Compound	Symmetry	System	Method	ΔH$_{f}$ [eV/atom]
In$_{x}$Al$_{1-x}$P (x = 0.369)	F-43m	random mixed crystal	r²SCAN+rVV10	-0.6